{"compound": "gas-phase silylation RhCp(CO)2 + SiH4 → Rh(SiH3)(CO)2 + CpH", "method": "r2SCAN-D4//ωB97X-D3(BJ)", "remark": "not checked against measurements; a lower saddle may exist", "TS enthalpy at 298 K relative to separated reactants (singlet pathway, step 2 of 2) [kJ/mol]": 107.3}
{"compound": "gas-phase ligand exchange between TiCl4 and SiH2Cl2 to form TiHCl3 and SiHCl3", "method": "PW6B95-D3(BJ)//ωB97X-D3(BJ)", "remark": "not checked against measurements; part of the path wasn't followed, so the barrier may be higher", "ΔH‡ (298 K, singlet, vs. separated reactants) [kJ/mol]": 102.0}
{"compound": "gas-phase reaction Ru(C2H5)Cp(CO)2 + HOSiH2OSiH2OH → Ru(OSiH2OSiH2OH)Cp(CO)2 + C2H6", "system": "second reactant: a molecular model of a pair of neighbouring silanols; surface modeled: silica", "method": "ωB97M-V//ωB97X-D3(BJ)", "remark": "not checked against measurements; a proton relay through the neighboring OH wasn't searched, and can be far lower; a lower saddle may exist", "TS enthalpy at 298 K relative to separated reactants (singlet pathway, step 1 of 2) [kJ/mol]": 110.1}
{"compound": "gas-phase reaction between SiHCl3 and SiH2 yielding the insertion product SiH3SiCl3", "method": "CCSD(T)//ωB97X-D3(BJ)", "remark": "the same calculation in ωB97M-V missed its lab check on activation energies; part of the path wasn't followed, so the barrier may be higher", "TS enthalpy at 298 K relative to separated reactants (singlet pathway, step 2 of 2) [kJ/mol]": -13.8}
{"compound": "gas-phase ligand exchange between HfF4 and SiH2Cl2 to form HfHF3 and SiHCl2F", "method": "ωB97M-V//ωB97X-D3(BJ)", "remark": "not checked against measurements", "TS enthalpy at 298 K relative to separated reactants (singlet pathway, step 1 of 2) [kJ/mol]": 61.8}
{"compound": "gas-phase ligand exchange between IrF6 and SiH2I2 to form IrF5I and SiH2FI", "method": "r2SCAN-D4//ωB97X-D3(BJ)", "remark": "not checked against measurements; one step's saddle wasn't found in DFT; strong spin-orbit coupling is left out", "transition-state enthalpy at 298 K (relative to the separated reactants, quartet path, step 2 of 2) [kJ/mol]": 7.0}
{"compound": "gas-phase ligand exchange between WF6 and AlH3 to form WHF5 and AlH2F", "method": "PBE0-D3(BJ)//ωB97X-D3(BJ)", "remark": "not checked against measurements", "TS enthalpy at 298 K relative to separated reactants (singlet pathway, step 1 of 2) [kJ/mol]": 1.7}
{"compound": "oxidative addition RhCl(PF3)(g) + SiH2Cl2(g) → Rh(SiH2Cl)Cl2(PF3)(g)", "method": "CCSD(T)//ωB97X-D3(BJ)", "remark": "the same calculation in ωB97M-V missed its lab check on activation energies; its basis overbinds saddles with such heavy atoms, so the barrier is probably too low", "TS enthalpy at 298 K relative to separated reactants (singlet pathway, step 2 of 2) [kJ/mol]": -102.5}
{"compound": "gas-phase ligand exchange MoH2Cp2 + AlCl3 → MoH2CpCl + AlCpCl2", "method": "ωB97M-V//ωB97X-D3(BJ)", "remark": "not checked against measurements", "TS enthalpy at 298 K relative to separated reactants (singlet pathway, step 2 of 2) [kJ/mol]": 95.6}
{"compound": "gas-phase reaction MoO2Br2 + SiH3OSiOSiH3 → MoO2(SiBr(OSiH3)2)Br", "system": "second reactant: a molecular model of a twofold Si, which is a silylene; surface modeled: silica", "method": "PBE0-D3(BJ)//ωB97X-D3(BJ)", "remark": "not checked against measurements", "TS enthalpy at 298 K relative to separated reactants (singlet pathway, step 2 of 2) [kJ/mol]": -131.5}
{"compound": "the gas-phase insertion RhH(CO)4 + SiH2 → Rh(SiH3)(CO)4", "method": "PBE0-D3(BJ)//ωB97X-D3(BJ)", "remark": "the same calculation in ωB97M-V missed its lab check on activation energies; a lower saddle may exist", "TS enthalpy at 298 K relative to separated reactants (singlet pathway, step 2 of 2) [kJ/mol]": -89.5}
{"compound": "the gas-phase oxidative addition NbCp(CO)3 + H2 → NbH2Cp(CO)3", "method": "PW6B95-D3(BJ)//ωB97X-D3(BJ)", "remark": "the same calculation in ωB97M-V missed its lab check on activation energies", "TS enthalpy at 298 K relative to separated reactants (singlet pathway, step 2 of 2) [kJ/mol]": -53.1}
{"compound": "the gas-phase ligand exchange MoF6 + AlH3 → MoHF5 + AlH2F", "method": "ωB97M-V//ωB97X-D3(BJ)", "remark": "not checked against measurements", "TS enthalpy at 298 K relative to separated reactants (singlet pathway, step 2 of 2) [kJ/mol]": -99.2}
{"compound": "oxidative addition Pt(CH3)2(g) + SiH2Cl2(g) → Pt(SiH2Cl)(CH3)2Cl(g)", "method": "ωB97M-V//ωB97X-D3(BJ)", "remark": "this method missed its lab check on activation energies", "TS enthalpy at 298 K relative to separated reactants (singlet pathway, step 2 of 2) [kJ/mol]": -51.4}
{"compound": "gas-phase reaction RuCp2 + SiF(OSiH3)3 → RuCpF + Si(OSiH3)3(cyclo[CHCHCHCHCH])", "system": "second reactant: a molecular model of a fluoride; surface modeled: silica", "method": "r2SCAN-D4//ωB97X-D3(BJ)", "remark": "not checked against measurements", "TS enthalpy at 298 K relative to separated reactants (singlet pathway, step 1 of 2) [kJ/mol]": 210.6}
{"compound": "gas-phase reaction between RhCl3 and SiH2 yielding the insertion product Rh(SiH2Cl)Cl2", "method": "ωB97M-V//ωB97X-D3(BJ)", "remark": "this method missed its lab check on activation energies; a ground state's spin is unsure", "TS enthalpy at 298 K relative to separated reactants (singlet pathway, step 2 of 2) [kJ/mol]": -404.9}
{"compound": "the gas-phase addition MoO2Br2 + NH3 → Mo(NH2O)(OH)Br2", "method": "ωB97M-V//ωB97X-D3(BJ)", "remark": "not checked against measurements; part of the path wasn't followed, so the barrier may be higher", "enthalpy of the activated complex at 298 K relative to the separated-reactant asymptote (triplet route, elementary step 1 of 2) [kJ/mol]": 265.2}
{"compound": "formation of Rh(CH2CHCH2)2(N(CH3)2) and SiH3CH2CHCH2 from Rh(CH2CHCH2)3 and SiH3N(CH3)2 by gas-phase ligand exchange", "method": "r2SCAN-D4//ωB97X-D3(BJ)", "remark": "not checked against measurements", "TS enthalpy at 298 K relative to separated reactants (singlet pathway, step 2 of 2) [kJ/mol]": 116.4}
{"compound": "RhCl(CO)2 + SiH2Cl2 → Rh(SiHCl2)(CO)2 + HCl (silylation, gas phase)", "method": "r2SCAN-D4//ωB97X-D3(BJ)", "remark": "not checked against measurements; a lower saddle may exist", "TS enthalpy at 298 K relative to separated reactants (singlet pathway, step 1 of 2) [kJ/mol]": -41.5}
{"compound": "the gas-phase ligand exchange WOCl4 + Al(CH3)3 → WO(CH3)Cl3 + Al(CH3)2Cl", "method": "r2SCAN-D4//ωB97X-D3(BJ)", "remark": "not checked against measurements", "TS enthalpy at 298 K relative to separated reactants (singlet pathway, step 2 of 2) [kJ/mol]": -28.2}
{"compound": "the gas-phase ligand exchange Ni(CH2CHCH2)Cp + Al(CH3)3 → Ni(CH2CHCH2)(CH3) + Al(CH3)2Cp", "method": "ωB97M-V//ωB97X-D3(BJ)", "remark": "not checked against measurements", "TS enthalpy at 298 K relative to separated reactants (singlet pathway, step 1 of 2) [kJ/mol]": 39.4}
{"compound": "gas-phase ligand exchange ScCp3 + Al(CH3)3 → Sc(CH3)Cp2 + Al(CH3)2Cp", "method": "PBE0-D3(BJ)//ωB97X-D3(BJ)", "remark": "not checked against measurements", "TS enthalpy at 298 K relative to separated reactants (singlet pathway, step 1 of 2) [kJ/mol]": -6.0}
{"compound": "the gas-phase silylation Pt(MeCp)(CH3)3 + SiH2Cl2 → Pt(SiHCl2)(MeCp)(CH3)2 + CH4", "method": "PBE0-D3(BJ)//ωB97X-D3(BJ)", "remark": "not checked against measurements; DFT didn't confirm the whole path; part of the path wasn't followed, so the barrier may be higher", "TS enthalpy at 298 K relative to separated reactants (singlet pathway, step 2 of 2) [kJ/mol]": 89.8}
{"compound": "gas-phase ligand exchange between MoF6 and AlI3 to form MoF5I and AlFI2", "method": "r2SCAN-D4//ωB97X-D3(BJ) (ωB97X-V for some structures)", "remark": "not checked against measurements", "TS enthalpy at 298 K relative to separated reactants (singlet pathway, step 2 of 2) [kJ/mol]": -4.7}
{"compound": "gas-phase addition of HCHO to MoO2F2 to form Mo(HCOO)(OH)F2", "method": "CCSD(T)//ωB97X-D3(BJ)", "remark": "not checked against measurements; its basis overbinds saddles with such heavy atoms, so the barrier is probably too low", "TS enthalpy at 298 K relative to separated reactants (singlet pathway, step 1 of 2) [kJ/mol]": 43.4}
{"compound": "the gas-phase addition MoO2Cl2 + NH3 → Mo(NH2O)(OH)Cl2", "method": "r2SCAN-D4//ωB97X-D3(BJ)", "remark": "not checked against measurements; spin-contaminated; part of the path wasn't followed, so the barrier may be higher", "TS enthalpy at 298 K relative to separated reactants (singlet pathway, step 1 of 2) [kJ/mol]": 256.8}
{"compound": "gas-phase reaction TaCl5 + N2H4 → Ta(NH2NH)Cl4 + HCl", "method": "ωB97M-V//ωB97X-D3(BJ)", "remark": "this method missed its lab check on activation energies", "TS enthalpy at 298 K relative to separated reactants (singlet pathway, step 1 of 2) [kJ/mol]": -8.9}
{"compound": "gas-phase ligand exchange Mo(CH2CHCH2)Cp(CO)2 + AlH3 → MoH(CH2CHCH2)(CO)2 + AlH2Cp", "method": "PBE0-D3(BJ)//ωB97X-D3(BJ)", "remark": "not checked against measurements", "TS enthalpy at 298 K relative to separated reactants (singlet pathway, step 1 of 2) [kJ/mol]": 44.5}
{"compound": "gas-phase ligand exchange between IrF6 and Al(C2H5)3 to form Ir(C2H5)F5 and Al(C2H5)2F", "method": "PBE0-D3(BJ)//ωB97X-D3(BJ)", "remark": "not checked against measurements; strong spin-orbit coupling is left out", "transition-state enthalpy at 298 K (relative to the separated reactants, quartet path, step 2 of 2) [kJ/mol]": -210.8}
{"compound": "gas-phase ligand exchange MoH2Cp2 + AlH3 → MoH3Cp + AlH2Cp", "method": "ωB97M-V//ωB97X-D3(BJ)", "remark": "not checked against measurements", "TS enthalpy at 298 K relative to separated reactants (singlet pathway, step 1 of 2) [kJ/mol]": 85.6}
{"compound": "gas-phase ligand exchange IrCp(CO)2 + Al(CH3)3 → Ir(CH3)(CO)2 + Al(CH3)2Cp", "method": "PBE0-D3(BJ)//ωB97X-D3(BJ)", "remark": "not checked against measurements; one step's saddle wasn't found in DFT", "TS enthalpy at 298 K relative to separated reactants (singlet pathway, step 1 of 2) [kJ/mol]": 96.3}
{"compound": "the gas-phase ligand exchange Ir(acac)(CO)2 + BH3 → IrH(CO)2 + BH2OC(CH3)(CHC(CH3)(O))", "system": "acac: acetylacetonate", "method": "r2SCAN-D4//ωB97X-D3(BJ)", "remark": "not checked against measurements", "TS enthalpy at 298 K relative to separated reactants (singlet pathway, step 1 of 2) [kJ/mol]": -24.4}